tetragonal Hf2C in P42/mnm / PBEsol / density of states within about 0.2 eV of the Fermi level 0.585 states/eV per atom / Drude plasma energy (mean over directions) 4.086 eV / Drude plasma energy (in the basal plane) 3.773 eV / Drude plasma energy (along c) 4.650 eV / resistivity times mean free path, ρλ (mean over directions) 13.03 10⁻¹⁶ Ω m² / resistivity times mean free path, ρλ (in the basal plane) 14.91 10⁻¹⁶ Ω m²
tetragonal ordered Pd2Ge0.5Si0.5 in P4/mmm / LDA (remark: doubtful) / density of states within about 0.2 eV of the Fermi level 0.366 states/eV per atom
tetragonal ZnFeMn2 in P4/mmm / LDA / density of states within about 0.2 eV of the Fermi level 0.973 states/eV per atom / mean Fermi velocity 2.408 10⁵ m/s / spin polarisation near the Fermi level 21.69 % / largest spin moment on one atom 1.989 μB
orthorhombic ScGe in Cmcm, shear strain of +3% between the [001] and [100] directions / PBEsol / density of states within about 0.2 eV of the Fermi level 0.504 states/eV per atom / mean Fermi velocity 4.456 10⁵ m/s / energy relative to the unstrained cell 5.732 meV/atom / shear stress 3.315 GPa
MoNbCu3Al3 in P4mm / PBEsol / density of states within about 0.2 eV of the Fermi level 0.654 states/eV per atom / shear modulus (Hill average) 66.16 GPa / Young's modulus (Hill average) 173.4 GPa / elastic constant C11 203.2 GPa / elastic constant C12 147.7 GPa / elastic constant C13 115.4 GPa
cubic AlTe in Fm-3m / HSE06 / density of states within about 0.2 eV of the Fermi level 0.425 states/eV per atom / mean Fermi velocity 10.04 10⁵ m/s
tetragonal GaZn2Y3 in P4/mmm / optB88-vdW / density of states within about 0.2 eV of the Fermi level 0.914 states/eV per atom
orthorhombic CuPdRuNb in Pmmm, in the NbRuNiCu lattice / PBEsol / density of states within about 0.2 eV of the Fermi level 0.265 states/eV per atom / mean Fermi velocity 4.657 10⁵ m/s